Simulation summary

crystal & space group & case & theory & electron mobility (μ_e) of the cell's absorber [cm² V⁻¹ s⁻¹] & hole mobility μ_p in the solar cell [cm² V⁻¹ s⁻¹] \\
\hline
monoclinic CsSnSbTe3 & #11 & light: sun, lifetime: 1, gap: G0W0, bands: semilocal & AMSET (on r2SCAN's bands) & 31.0 & 14.1 \\